Computed values

formula, symmetry, functional, net magnetic moment [μB/atom]
Cu2OsBr6, R-3, r²SCAN+rVV10, 0.00
NbRuO4, "I4_1md, #109", DFT (r2SCAN), 0.17